DFT results

B on Ga's site next to Zn on Ga's site in wurtzite GaN (P63mc) (charge 0, spin 1/2, about C1 symmetry, nucleus: Ga with 4 N at 1.92 to 1.94 Å, 1.94 Å from the atom with the most spin) was studied in PBEsol on HSE06 geometries (remark: the isotropic part lacks core polarization), where its isotropic hyperfine parameter a(⁶⁹Ga) equals -74.9 MHz and its b(⁶⁹Ga) (axial hf term, A∥ = a + 2b) equals 3.06 MHz. Within DFT-r2SCAN, Tc on Al's site in wurtzite AlN (P63mc) (net spin 2 μB at charge +2 and 1 μB at charge +1) (remark: such barriers missed their lab check, and real ones can be far lower) is found to have a hole capture barrier Eb (classical, CCD, initial charge state q = +1) of 0.30 eV and a Marcus hole-capture barrier, q = +1 of 0.27 eV. The step along [1-12] on the (110) surface of Ir (Fm-3m) (unreconstructed, one layer high, from the vicinal (7 5 -1) surface with terraces 6.6 Å wide) was studied in r²SCAN+rVV10 on rescaled PBEsol geometries (remark: this method missed its lab check), where its energy to form one repeat length of step edge equals 258 meV and its formation energy per unit length of step edge equals 54.8 meV/Å. Within DFT-HSE06, Rh on Ge's site in alpha-GeSe (Pnma) (remark: this charge state isn't settled) is found to have a d_min(Rh–Se), q = +1 of 2.48 Å, an off-centre displacement of the Rh atom at charge +1 of 0.99 Å, a d_min(Rh–Se), q = 0 of 2.49 Å and an off-centre displacement of the Rh atom at charge 0 of 0.98 Å. Within r²SCAN-D4/SMD//B3LYP-D4 with 12 explicit outer waters, the H⁺-releasing reaction of aqueous [Ca(C2H5O7P2)(H2O)6]⁻ to [Ca(C2H4O7P2)(H2O)5]²⁻ + H2O + H⁺ (ligand, in any protonation state: 1-hydroxyethane-1,1-diphosphonate) (remark: the same calculation in ωB97M-V/SMD missed its lab check; the method's mean absolute error on like measurements is 2.6 log units) is found to have an acid dissociation constant (pKa) at 25 °C of 8.5. The band of the rock of CH3 bonded to C (mixed with the rock of CH3 bonded to N; rock of CH2 bonded to C and N; the higher in wavenumber of 2 such; one mode per cell) at the reacting site after the step Hf(NEtMe)4 → Hf(NEtMe)3* + NEtMe* on p(2×2) buckled-dimer reconstruction of clean Si(100) (1.2 nm² cell) was studied in r²SCAN+rVV10 (remark: not checked against measurements; the product may have lower forms), where its per-cell infrared absorption intensity for light polarized normal to the surface equals 1.8 km/mol. Within optB86b-vdW on r²SCAN geometries, Bi diffusion by exchange with a vacancy in RhAl (Pm-3m) (on Rh's site, paired with a vacancy of Rh) (remark: not checked against measurements; may not be converged with the cell's size) is found to have a solute–vacancy binding energy (positive = attractive) of 0.38 eV. a shorted capacitor of wurtzite Al0.67Sc0.33N (0001) between Pt(111) electrodes (8 cation planes thick, ordered alloy with zigzag chains of the rarer cation, fcc Pt strained to fit the film, abrupt single-domain model, with Ga in place of all the outermost cations at its top interface, polarized away from the top interface) was studied in RPBE on r²SCAN+rVV10 geometries (remark: the same calculation in HSE06 missed its lab check), where its φBn at the interface where P points from the electrode into the film equals 1.43 eV, its electron injection barrier at the electrode to which the polarization points equals 1.98 eV, its hole barrier Φh at the interface with negative bound polarization charge equals 1.58 eV and its hole barrier height for polarization directed toward the interface equals 1.03 eV. Within rev-vdW-DF2, an ordered monolayer of the thiol C12H26S (R-SH → RS* + H*, R = dodecyl, H* on a surface anion) on bare hexagonal La2O3(0001) (3.74 molecules per nm², 2 per cell) (remark: this kind of calculation missed its lab check; such changes were mostly too negative; includes a rearrangement of the surface) is found to have a WF shift vs. uncoated substrate (flat-band vacuum-level step) of -0.46 eV. Within BEEF-vdW on rescaled rev-vdW-DF2 geometries, the outward O diffusion step at the CoAl(110) surface terminated by Al and Co (the most weakly bound atom of an adsorbed layer of 4.4 O atoms/nm² (3 per cell), with the others left on the surface, from its most stable site up to 2.15 Å deep to that on the surface) (remark: not checked against measurements; a lower route may have been missed; the saddle leads to a state with another adatom moved) is found to have an energy barrier for the entire pathway, neglecting zero-point vibrational energy of 0.55 eV. CCTBA adsorbed on bare W(110) (coverage 0.67 per nm², intact) was studied in vdW-DF2 (remark: partly dissociated, with a bond stretched by over 18%), where its minimum Co-W distance between adsorbate Co and surface W equals 2.59 Å. A surface O atom (bonded to 2 H and Zn; donating an H bond to Cl, donating an H bond to O; 0.6 Å above the adsorbate-free surface's top heavy atom) beside reacted HCl (split into Cl (on Zn) and H (on O)) on hydroxylated wurtzite ZnO(0001), with 5.6 bridging OH per nm² (coverage 0.92 per nm²) was studied in r²SCAN on r²SCAN+rVV10 geometries (remark: the slab has an unscreened polarization field; other products may be lower), where its Q_Bader of O (ground state) equals -1.33 e and its final-state partial charge on O from Bader analysis, including the charge of the core hole equals -1.04 e. An O atom (bonded to 2 In and 1 Ga at 1.82 to 2.29 Å) in amorphous oxide of In and Ga in the atomic ratio 1:1 (defect-free, quenched sample 8) was studied in DFT-r2SCAN (remark: such values missed their lab check; a learned potential made the glass), where its C_Q(¹⁷O) equals 4.51 MHz and its electric field gradient asymmetry parameter equals 0.89. Within rev-vdW-DF2, the reaction CH3OH* + Cl* → CH3O* + HCl* on Mo(110) precovered with 5.3 Cl per nm² (1.12 nm² cell) (remark: the layer rearranges into a higher form than its reference, and a lower one may exist) is found to have an O–H distance in the transition state, breaking bond of 1.62 Å, a H-Cl bond length in the transition state (forming bond) of 1.36 Å, a ν_imag of the transition state (magnitude, slab frozen) of 23 1/cm, a transition-state net Bader charge of the adsorbate of -0.63 e and a change in forward activation energy on including zero-point energy of -0.15 eV. Within DD-PBE0, F on O's site in amorphous In-Zn oxide (In:Zn = 2:1) (at an O site originally bonded to Zn at 1.89 Å, Zn at 1.98 Å, In at 2.15 Å, In at 2.18 Å) (remark: a learned potential made the glass; not checked against measurements; one site in one model; includes a lasting rearrangement of the glass) is found to have a reaction energy ΔE for V_O (charge +2) + ½F2 → filled site (charge +1) with EF at the conduction band minimum (negative if favourable) of -3.93 eV. Within LAK on r²SCAN geometries, an O atom (of a hydroxyl; neighbours Ga at 1.88 Å (which has 4 O), Ga at 1.89 Å (4 O); H at 0.998 Å; 1.0 Å from the defect) at an O vacancy holding two H (charge +2; as one H on metal and a hydroxyl; the missing O was bonded to 2 Ga and 2 Zn; nearest metals Ga at 1.9 Å, Zn at 1.9 Å, Ga at 2.4 Å, Zn at 2.5 Å and Zn at 3.3 Å) in amorphous oxide of Ga and Zn in the atomic ratio 2:1 (remark: such values missed their lab check; a learned potential made the glass) is found to have a C_Q(¹⁷O) of 5.99 MHz and an electric field gradient asymmetry parameter of 0.86. Within PBEsol ΔSCF on r²SCAN+rVV10 geometries, a Si atom (in SiH; bonded to H, and to 3 Pd of the surface) of the adsorbed product of the step SiH4 → SiH3* + H* on bare Pd(111) slab (coverage 0.95 per nm²) (remark: its lab check passed, but had no case like this; the product may have lower forms) is found to have an EB(Si 2p3/2) (EF = 0, calibrated to one experimental line) of 99.92 eV. An In atom (bonded to 5 O at 2.03 to 2.26 Å) in amorphous oxide of In and Zn in the atomic ratio 5:1 (defect-free, quenched sample 6) was studied in DFT-r2SCAN (remark: such values missed their lab check, which had only other elements; a learned potential made the glass), where its nuclear quadrupole interaction constant C_Q(¹¹⁵In) equals 150 MHz and its electric field gradient asymmetry parameter equals 0.44. An In atom (bonded to 4 O; 2.88 Å from the defect) at an O vacancy holding two H (charge +2; as one H on metal and a hydroxyl; the missing O was bonded to 3 Ga; nearest metals Ga at 1.5 Å, Zn at 2.9 Å, Ga at 3.0 Å, Ga at 3.0 Å and Ga at 3.0 Å) in amorphous phase of In-Ga-Zn-O with 1:4:1 cation stoichiometry was studied in DFT-r2SCAN (remark: such values missed their lab check, which had only other elements; a learned potential made the glass; includes a lasting rearrangement of the glass), where its nuclear quadrupole interaction constant C_Q(¹¹⁵In) equals 225 MHz and its electric field gradient asymmetry parameter equals 0.31. The ligand transfer F* + TiCl4 → Cl* + TiFCl3, which hands Cl to a top Sc atom (originally bonded to 5 F) on ScF3(100) at its fivefold site (1.62 nm² cell) was studied in RPBE//r²SCAN+rVV10 (remark: not checked against measurements), where its E_ads before reaction (negative = bound) equals 0.05 eV, its ΔE_rxn (separated reactants → separated products) equals 0.08 eV, its reaction energy from the separated reactants to the adsorbed products, before desorption equals 0.29 eV and its desorption energy (E_des) of the gas-phase product equals -0.21 eV. Within DFT-r2SCAN, N on the P site paired with Zn on the Ga site (NP–ZnGa) in zincblende GaP (charge -1, atom: Zn with 1 N at 2.13 Å and 3 P at 2.41 Å, part of the defect) is found to have a QTAIM atomic charge of Zn in the ground state of 0.78 e. the gas-phase silylation SiBr4 + SiHCl3 → SiBr3SiCl3 + HBr was studied in ωB97X-D3(BJ), where its entropy of activation at 298 K with respect to the free reactants (singlet channel, 1 bar standard state) equals -159.5 J/(mol K) and its ZPE correction to the singlet barrier height measured from the isolated reactants equals -6.4 kJ mol⁻¹. Within rev-vdW-DF2//r²SCAN+rVV10, F2 adsorbed on bare bixbyite In2O3(111) (coverage 0.56 per nm², reacted: split into 2 × F (on In), 1 F-F bond opened) (remark: not checked against measurements; other products may be lower) is found to have a ΔE_ads, reactive, from the gas phase (exothermic < 0) of -3.61 eV. The reaction Al-N + HCl → Al-Cl + H-N of one molecule with one Al-N bond in non-crystalline Al3O3N (at one 1.87 Å bond picked for a low transition state, with the attacked Al bonded to 2 O and 2 N, and the leaving N to 4 Al at angles of 82°, 110° and 156° to the bond) was studied in r²SCAN+rVV10 (remark: this method missed its lab check on reaction energies; a learned potential made the glass; other bonds change too; the search is unsure in glasses with a metal; the molecule falls apart with no barrier), where its Gibbs free energy of reaction at 25 °C with each gas at 1 bar equals 0.83 eV, its Gibbs free energy of reaction at 400 °C with each gas at 1 bar equals 1.43 eV and its Gibbs free energy of reaction at 900 °C with each gas at 1 bar equals 2.21 eV. HfBr4* dissociation to HfBr3* + Br* over Si-terminated HfSi(210) (lattice constants b < c < a) was studied in harmonic transition-state theory on RPBE//rev-vdW-DF2, where its log10 kf(200 °C) in s⁻¹ equals 7.0, its log10 kf(300 °C) in s⁻¹ equals 8.0, its log10 kf(400 °C) in s⁻¹ equals 8.7, its log10 of the backward rate constant in site⁻¹ s⁻¹ at 300 °C and unit coverages equals 5.8 and its log10 of the reactive sticking probability at 300 °C equals -0.6. dissociation of adsorbed CNH2 into CNH* and H* on Al-terminated NiAl(100) was studied in rev-vdW-DF2 (remark: not checked against measurements), where its reaction energy relative to isolated adsorbed species, without coadsorbate interactions equals -0.98 eV. a Ga vacancy near the interface of Al2O3 on Ga-terminated GaAs(001) (3.2 Å into the GaAs from interface 1, the upper cation-terminated (001) face of GaAs against Al2O3, at a site bonded to 4 As, Fermi level at the VBM of GaAs, against α-Ga) was studied in DFT-HSE06 (remark: one site in one model; includes a wider rearrangement of the stack; the defect moves or rebonds away from this site; not converged with the cell's size; a hybrid's energy for a metal is a doubtful reference; not checked against measurements), where its formation energy (q = +3) equals 0.86 eV, its formation energy (q = +2) equals 1.18 eV and its formation energy (q = +1) equals 1.32 eV. Si on Ga's site in CuAu-I ordered InGaAs2 (P-4m2) (In and Ga in alternate (001) planes (the real alloy is mostly random), charge +1, D2d symmetry, local vibrational mode: the 2nd highest of 2) was studied in HSE06 at r²SCAN's lattice, where its harmonic frequency calculated in the 64-atom host supercell with one k-point equals 357 1/cm. the removal of CO from gaseous Mn(SiH3)(CO)4 to leave Mn(SiH3)(CO)3 was studied in B2GP-PLYP-D3(BJ)//ωB97X-D3(BJ) (remark: not checked against measurements; the double hybrid and the other functionals disagree; a ground state's spin is unsure; spin-contaminated), where its bond cleavage energy at 0 K equals 2.65 eV. Within DFT-r2SCAN, an interstitial N atom (N_{i}) in Ni3Al (Pm-3m) (most stable site, N next to 6 Ni) (remark: run without spin, though r2SCAN would give the crystal moments) is found to have a net Bader charge of nitrogen of -1.06 e and a N Bader volume of 6.9 Å3. cyclo[CH2CH2CHCHCH]* → CpH* + H* on Si-terminated Mo5Si3(110) was studied in harmonic transition-state theory on rev-vdW-DF2 (remark: this method missed its lab check on barriers), where its log10 kf(200 °C) in s⁻¹ equals 8.3, its log10 kf(300 °C) in s⁻¹ equals 9.0, its log10 kf(400 °C) in s⁻¹ equals 9.6 and its log10 of the backward rate constant in site⁻¹ s⁻¹ at 300 °C and unit coverages equals 5.3. A Ga atom (with a share of the trapped electrons; neighbours O at 1.90, 1.93 and 1.98 Å; nearest metal Zn at 2.46 Å; 1.5 Å from the defect) at an O vacancy (charge 0; the missing O was bonded to 1 Ga and 2 Zn; nearest metals Ga at 1.5 Å, Zn at 1.5 Å, Zn at 1.9 Å, Ga at 3.0 Å and Zn at 3.3 Å) in amorphous oxide of Ga and Zn in the atomic ratio 1:2 was studied in HSE06 ΔSCF on r²SCAN geometries (remark: not checked against measurements; a learned potential made the glass), where its core-electron binding energy shift ΔCEBE of Ga 2p from the Ga mean in the defect-free film equals -0.52 eV.